DFT results

Li$_6$BiAsO$_8$ (P2, No. 3)
functional: HSE06@PBE
computed band gap: 3.64 eV

NaNF$_6$ (Fm$\bar{3}$m, No. 225)
functional: PBEsol
remark: doubtful
directional harmonic mean hole mass ⟨1/m$_h$*⟩⁻¹: 6.338 m_0

Pd3Al (Pm-3m)
functional: PBEsol
density of states N(E) averaged over approximately E$_F$ ± 0.2 eV: 0.809 states/eV per atom
average Fermi velocity: 3.511 10⁵ m/s

ferroelectric LiTaO$_3$
functional: RPBE
remark: doubtful: it includes the strain energy of another functional's geometry
total-energy difference E − E_Pnma: -112.0 meV atom⁻¹

AlN, free-standing 2D crystal, +0.8% equibiaxial in-plane strain
functional: HSE06
computed band gap: 3.94 eV

L12 NbRh$_3$
functional: PBEsol
bulk modulus B$_0$: 283 GPa

HfSi$_2$O$_6$ (C222, No. 21)
functional: mBJ
remark: doubtful
directional harmonic mean hole mass ⟨1/m$_h$*⟩⁻¹: 3.247 m_0

Ti3Co3Ge2Si (P-6)
functional: PBE
density of states N(E) averaged over approximately E$_F$ ± 0.2 eV: 0.763 states/eV per atom

Fe$_2$Co$_2$PtNi (Amm2, No. 38), -1.2% equibiaxial strain in (010)
functional: PBEsol
distance from iron to the furthest atom in its first coordination sphere: 2.577 Å
ε$_⊥$ (normal to the (010) plane): 1.407 %

Na$_3$WN$_3$ (Cc, No. 9), (010) plane strained biaxially by +1.5%, remaining dimensions unchanged
functional: PBE
average nearest-neighbor distance ⟨d$_{NN}$⟩: 2.117 Å
minimum first-shell distance around Na: 2.389 Å
distance from sodium to the furthest atom in its first coordination sphere: 2.894 Å

CuCd (Pm$\bar{3}$m, No. 221)
functional: PET-OMat-S (machine-learned potential)
remark: without LO-TO splitting
top zone-centre optical mode: 154 cm-1

PbZn4Se5 (I4/mmm), at 3 GPa
functional: PBE
remark: doubtful
density of states N(E) averaged over approximately E$_F$ ± 0.2 eV: 0.167 states/eV per atom

Na2FeO4 (Cmcm), spins alternating (001) planes
functional: r²SCAN
largest on-site spin moment: 1.259 μB
energy relative to the ferromagnetically initialized state: -6.80 meV per Fe atom

hexagonal ZnSe, +1% axial strain in the [0001] direction
functional: HSE06@PBE
computed direct band gap: 2.363 eV
experimental value: unstrained ZnSe (wurtzite, P63mc): band gap = 2.8 eV (300 K, direct)

LaGaSc2O6 (R3), on the lattice of LaGaAl2O6
functional: PBE
elastic stiffness c33: 315.7 GPa
elastic stiffness c44: 84.57 GPa
ν (Hill average): 0.356
aggregate compressional wave velocity V$_P$: 7.855 km/s
S-wave velocity of the polycrystalline material: 3.718 km/s
elastic Debye temperature θ$_D$: 564.7 K

MnS (Cmc2$_1$, No. 36), +1% axial strain in the [001] direction
functional: revPBE
largest on-site spin moment: 3.851 μB
experimental value: unstrained MnS (α, Fm-3m): ordered moment = 5 μB (for Mn, 4.2 K)

rutile MnF$_2$
functional: PBE
largest on-site spin moment: 4.419 μB
experimental value: ordered moment = 5 μB (rutile, for Mn)

Pd$_2$Au$_7$Sn$_3$ (P3m1, No. 156), constrained to the Pd$_2$Co$_7$Sn$_3$ lattice
functional: PBEsol
computed band gap: 0.00 eV

W$_4$Fe$_2$B (Fd$\bar{3}$m, No. 227)
functional: PBE
formation enthalpy: -0.02 eV atom⁻¹

Sn3Ge5S4Se4, sheet
functional: PBEsol
unit-cell parameter a: 3.910 Å
length of lattice vector b: 8.381 Å
average nearest-neighbor distance ⟨d$_{NN}$⟩: 2.512 Å
thickness excluding van der Waals radii: 8.169 Å
minimum first-shell distance around S: 2.387 Å
distance from sulfur to the furthest atom in its first coordination sphere: 2.699 Å

SnSiO4 (C2/m)
functional: rigid-ion Morse (force field)
highest zone-center phonon frequency of the computed cell: 1004 cm-1
energy relative to the Pmn21 ordering: 13.28 meV atom⁻¹

rock salt CsBr (Fm$\bar{3}$m, No. 225)
functional: PBEsol
volume: 46.4 Å3/atom

RuNiSi$_4$ (R$\bar{3}$m, No. 166)
functional: PBE
density of states N(E) averaged over approximately E$_F$ ± 0.2 eV: 0.345 states/eV per atom

Zn$_2$SSe (P3m1, No. 156), -2.4% equibiaxial strain in (0001)
functional: PBEsol
unit-cell parameter a: 3.792 Å
c-axis length: 19.39 Å
density ρ: 4.988 g/cm3
average nearest-neighbor distance ⟨d$_{NN}$⟩: 2.338 Å
minimum first-shell distance around Zn: 2.305 Å
distance from zinc to the furthest atom in its first coordination sphere: 2.438 Å